Simulation summary

DFT-r2SCAN gives PtNi8Ge2 in Immm a worst-axis resistivity scaling figure of merit ρ0 × λ of 18.1 ×10⁻¹⁶ Ω m² and a degree of spin polarization of the current of 18 %.

DFT-r2SCAN gives Ga2RhCoLa in P21/m a worst-axis resistivity scaling figure of merit ρ0 × λ of 36.6 ×10⁻¹⁶ Ω m².

DFT-r2SCAN gives AlCrPa in C2/m a worst-axis resistivity scaling figure of merit ρ0 × λ of 23.4 ×10⁻¹⁶ Ω m².

DFT-r2SCAN predicts that ZrHfGe in P-62m has a worst-axis resistivity scaling figure of merit ρ0 × λ of 62.0 ×10⁻¹⁶ Ω m².

DFT-r2SCAN gives Ni5V3 in Cmmm a worst-axis resistivity scaling figure of merit ρ0 × λ of 23.1 ×10⁻¹⁶ Ω m².

DFT-r2SCAN gives ZnFeV in I4mm a worst-axis resistivity scaling figure of merit ρ0 × λ of 19.8 ×10⁻¹⁶ Ω m² and a degree of spin polarization of the current of -5 %.

DFT-r2SCAN gives D022 TiAl3 in I4/mmm a worst-axis resistivity scaling figure of merit ρ0 × λ of 14.9 ×10⁻¹⁶ Ω m².

DFT-r2SCAN predicts that Zr2Ti3S2 in C2/m has a worst-axis resistivity scaling figure of merit ρ0 × λ of 26.1 ×10⁻¹⁶ Ω m².

DFT-r2SCAN gives CoHfY2 in Pnma a worst-axis resistivity scaling figure of merit ρ0 × λ of 30.9 ×10⁻¹⁶ Ω m².

DFT-r2SCAN gives BaCu2Zn3 in P6/mmm a worst-axis resistivity scaling figure of merit ρ0 × λ of 15.0 ×10⁻¹⁶ Ω m².

DFT-r2SCAN predicts that ZnAgMgSr in R3m has a worst-axis resistivity scaling figure of merit ρ0 × λ of 18.1 ×10⁻¹⁶ Ω m².

DFT-r2SCAN predicts that Sn3Y5C in P63/mcm has a worst-axis resistivity scaling figure of merit ρ0 × λ of 72.6 ×10⁻¹⁶ Ω m² and a degree of spin polarization of the current of -19 %.